First-principles data

triclinic Au₃IrOF₄ (#1) by r²SCAN => crystal density 11.29 g cm⁻³, energy relative to the most stable decomposition products 19 meV per atom, cohesive energy E_c 3.59 eV/atom, DOS at E_F 0.27 per eV per atom
monoclinic LaCCl (#12) by r2SCAN+rVV10 => crystal density 4.47 g cm⁻³, energy relative to the most stable decomposition products 33 meV per atom, cohesive energy E_c 5.96 eV/atom, DOS at E_F 0.35 per eV per atom
HfMn6Ge6 (P6/mmm) by r²SCAN => crystal density 8.59 g cm⁻³, energy relative to the most stable decomposition products 6 meV per atom, cohesive energy E_c 4.03 eV/atom, DOS at E_F 0.25 per eV per atom
cubic beryllia (#205) by r²SCAN => crystal density 3.08 g cm⁻³, energy relative to the most stable decomposition products 376 meV per atom, cohesive energy E_c 5.92 eV/atom; vs measured: BeO (P63mc): density 2.9 g/cm³ (discontinuous fibre), cohesive energy 283 kcal/mol (four-coordinate structure)